DFT results

Compound & Space group & System & Theory & Remark & Formation energy [eV] \\
\hline
PdNi7GeSi7 & Pm & neutral silicon vacancy (V_Si) (site 4 of 7), 32-atom cell, from the pure elements & vdW-DF2 & doubtful: it includes the strain energy of another functional's geometry & -0.15 \\
In7P6Sb & P1 & neutral phosphorus vacancy (V_P) (site 1 of 6), 28-atom cell, from the pure elements & DFT-PBEsol & - & 2.51 \\
Ca3Bi2Sb & P-31m & neutral bismuth vacancy (V_Bi), 36-atom cell, from the pure elements & SOGGA & doubtful: it includes the strain energy of another functional's geometry & 0.99 \\
ZrCoGa2 & Cmcm & neutral nitrogen interstitial (N_i), 32-atom cell, from the pure elements & PET-OMat-S (machine-learned potential) & - & 0.02 \\
Au2AgTe4 & C2/c & neutral Au interstitial, 28-atom cell, from the pure elements & DFT-PBEsol & - & 0.20 \\
MgZn2Se2Te & P3m1 & neutral selenium vacancy (V_Se) (site 2 of 4), 48-atom cell, from the pure elements & DFT-r2SCAN & - & 4.01 \\
Mn2FePdNi8 & Amm2 & neutral hydrogen interstitial (H_i), 24-atom cell, from the pure elements & DFT-r2SCAN & - & 0.17 \\
YSc2InN & P4/mmm & neutral antisite yttrium on the scandium sublattice (Y_Sc), 30-atom cell, from the pure elements & DFT-PBEsol & - & 0.28 \\